Ge(111)-Cl surface, reaction GeH4(g) + Cl* → H* + GeH3Cl(g) (exchange with a surface group; the two bonds swap partners) at a surface Ge atom, 1.25 nm² supercell by transition-state theory on HSE06-D3(BJ)//r²SCAN+rVV10 (remark: not checked against measurements) => log10 of the rate in s⁻¹ per unoccupied site for gas-phase reactant at 1 Torr crossing the barrier at 300 °C -12.0, log10 of the rate in s⁻¹ per unoccupied site for gas-phase reactant at 1 Torr crossing the barrier at 400 °C -9.8, log10 of the rate in s⁻¹ per unoccupied site for gas-phase reactant at 1 Torr crossing the barrier at 500 °C -8.2, log₁₀ of the first-order rate constant for reaction from the adsorbed state, in s⁻¹, at 300 °C -4.8
amorphous 5:1:3 indium-gallium-zinc oxide, O atom (bonded to 2 In and 2 Zn; 3.40 Å from the defect) at an O vacancy (charge +2; the missing O was bonded to 2 In, 1 Ga and 1 Zn; nearest metals In at 2.3 Å, In at 2.3 Å, Zn at 2.5 Å, Ga at 2.9 Å and In at 3.3 Å) by LAK on r²SCAN geometries (remark: such values missed their lab check; a learned potential made the glass; the structure isn't a minimum in HSE06; includes a lasting rearrangement of the glass) => C_Q(¹⁷O) 3.06 MHz
heavily doped SiGe (F-43m) with 0.926% substitution of Ge by Sn ([Sn] = 2.2×10²⁰ cm⁻³), ordered-alloy model without spin-orbit coupling, periodic arrangement of neutral dopant atoms, undoped bulk r2SCAN cell dimensions by r2SCAN meta-GGA (remark: not checked against measurements) => energy of the L valley above the CBM (undoped) 0.421 eV, L-valley energy shift with respect to the CB edge due to doping 0.000 eV
reaction Cu(P(CH3)3)(acac)* → Cu(CH3C(O)CHC(CH2)O)(P(CH3)3)* + H* on Al-terminated θ-CuAl2(001), acac: acetylacetonate by rev-vdW-DF2 (remark: a reactant or product has no intact minimum) => length of the breaking C-H bond in the transition state 1.70 angstrom, magnitude of the imaginary vibrational wavenumber at the saddle point, slab kept rigid 1186 cm^-1, total net Bader charge of the adsorbed species in the TS geometry -3.71 e, ZPE correction to E_a,fwd -0.22 eV
CHCHCHCHC/Ru(10-11) adsorption system by r²SCAN+rVV10//rev-vdW-DF2 (remark: the same calculation in rev-vdW-DF2 missed its lab check) => E_form using CH4 gas and H2 gas as references 3.56 eV
amorphous In-Ga-Zn oxide (In:Ga:Zn = 3:1:1), In atom (bonded to 6 O; 3.51 Å from the defect) at an O vacancy holding two H (charge 0; as two H on metals; the missing O was bonded to 1 In and 3 Zn; nearest metals Zn at 1.9 Å, Zn at 2.1 Å, In at 2.1 Å, Zn at 2.8 Å and Zn at 3.3 Å) by HSE06 on r²SCAN geometries (remark: such values missed their lab check, which had only other elements; a learned potential made the glass) => ¹¹⁵In quadrupolar coupling constant C_Q 220 MHz
bare TiN(100) surface, reaction [C2H5O]* + MoOCl4 → Cl* + [C2H5O]MoOCl3 at a full inhibitor layer of ethanol (bound by EtOH → C2H5O* + ½ H2; 6.7 per nm²), surface cell area 1.78 nm² by rev-vdW-DF2//r²SCAN+rVV10 (remark: not checked against measurements; from a constrained structure, not a true saddle) => transition-state level, with the zero of energy at the separated reactants 0.87 eV
4H-silicon carbide, P–F defect pair (P_C–F_i), 4H polytype, charge 0, on the C site with 4 Si at 1.88 to 1.90 Å, atom: Si with 3 C at 1.87 to 1.90 Å, 1 F at 2.01 Å and 1 P at 2.18 Å, 2.0 Å from the defect by r²SCAN ΔSCF (remark: such values missed their lab check; the frozen core may make Si's shifts 10 to 20% too large) => Si 2p BE shift referenced to the same crystallographic site in the pristine host 0.02 eV, Si 2p XPS chemical shift vs. the mean of all silicon sites in the defect-free crystal 0.04 eV, initial-state term of ΔE_B(Si 2p) (defective minus perfect crystal, same site) 0.12 eV, core-hole screening component of the silicon 2p XPS chemical shift vs. the same crystallographic site in the defect-free crystal -0.10 eV
gas-phase oxidative addition Mo(CH2CHCH2)Cp(CO) + SiH2Cl2 → MoH(CH2CHCH2)(SiHCl2)Cp(CO) by ωB97M-V//ωB97X-D3(BJ) => transmission coefficient κ (Eckart tunneling, highest TS, 100 °C) 1.2, transmission coefficient κ (Eckart tunneling, highest TS, 200 °C) 1.1, transmission coefficient κ (Eckart tunneling, highest TS, 300 °C) 1.1, transmission coefficient κ (Eckart tunneling, highest TS, 400 °C) 1.1
InGaZnO4 in a low-density amorphous state at 4.75 g/cm³, O atom (bonded to 1 In and 3 Zn at 1.83 to 2.43 Å), non-defective cell, melt-quench realization 6 by r2SCAN meta-GGA (remark: such values missed their lab check; a learned potential made the glass) => C_Q(¹⁷O) -3.52 MHz, EFG asymmetry parameter η 0.63
Ga DB backed by three N atoms near the GaN(0001)/Al2SiO5 interface, 0.9 Å into the GaN from interface 1, the Ga face, (0001), of GaN against Al2SiO5, total charge 0, reaction: Ga• + H2 → Ga-H + H by r²SCAN + harmonic transition-state theory (remark: one path at one site in one model; the released atom ends up bonded, not free; only H's modes are counted; no tunnelling; not checked against measurements) => forward-rate isotope ratio, H over D, at T = 125 °C 4.4, forward-rate isotope ratio, H over D, at T = 400 °C 2.6
polar orthorhombic (Pca21) HfO2 with In on 3.12% of the cation sites and Ta on 3.12% of the cation sites, stress-free, one quasi-random Hf30InTaO64 cell, uniform polarization reversal through the tetragonal structure by HSE06 on r²SCAN+rVV10 geometries (remark: not checked against measurements) => polarisation switching barrier 76.9 meV per formula unit
HfCuGa (space group P6_3/mmc), structure optimized with r2SCAN by HSE06 hybrid DFT (remark: the lattice has imaginary phonons at 295 K in one or more functionals) => average Fermi velocity 6.00 ×10⁵ m/s
a free-standing (100) film of 8 cation layers cut from tetragonal (P42/nmc) HfO2, indexed on a 3.6 × 3.6 × 5.2 Å cell, with 5 H2O taken up on each face per 37 Å² cell by r²SCAN on r²SCAN+rVV10 geometries (remark: not checked against measurements) => polymorph energy of the bulk from which the slab was cut, measured from the monoclinic (P21/c) bulk 147.5 meV per cation
a-Al2O3 slab with 7.2 surface OH per nm², reaction MoCl5 → MoCl4* + Cl* at a full inhibitor layer of iodoethane (bound by EtI + H* → C2H5* + HI; 4.5 per nm²), less one molecule per cell,, surface cell area 1.11 nm² by HSE06-D3(BJ)//r²SCAN+rVV10 (remark: not checked against measurements; a higher saddle may lie on the way; an unconfirmed saddle; one patch of a glass that a learned potential made; the slab has a lower form) => transition-state level, with the zero of energy at the separated reactants -0.45 eV, E_a from the adsorbed state 0.39 eV, shift of the transition-state energy by the inhibitor, inhibited less uninhibited surface, each at its best site 1.51 eV
zincblende GaN with 25% Yb cation substitution, zero stress, one Ga36Yb12N48 special quasirandom structure (SQS) by DFT (PBEsol) (remark: the same calculation in HSE06 missed its lab check; 4f levels left out) => calculated VBM–CBM gap (counting any defect levels) 1.83 eV